Calculated properties

Within r2SCAN+rVV10, a 5-atom Zn cluster on Si(111), with one CH3 on each top Si atom (lowest flat-lying form) is found to have a shortest Zn-Zn distance within the cluster of 2.66 Å, a shortest distance to a surface H atom of 2.86 Å, a net Bader charge on the cluster of 0.06 e, a net Hirshfeld spin moment on the cluster of 0.0 μB and an adhesion energy against the free cluster frozen in this shape (positive if bound) of 0.70 eV.